compound  case  method  remark  largest antiparallel atomic moment, magnitude in the PAW sphere [μB]  max. local moment magnitude (PAW sphere) [μB]  calculated band gap at Γ for a periodic sheet of 74 atoms [eV]
one CO molecule on free-standing trigonal-prismatic (1H) monolayer MoS2 with a vacancy cluster of one Mo and all six surrounding S  chemisorbed  HSE06-D3(BJ) on r2SCAN+rVV10 geometries  one such state, which may not be the lowest  0.83  0.90  0.81